DFT results

1. ordered In₀.₇₅Al₀.₂₅As (space group P4̄3m), point defect Pb_Al, ordered alloy: r2SCAN+rVV10 Q_Bader(Pb), q = +1 0.64 e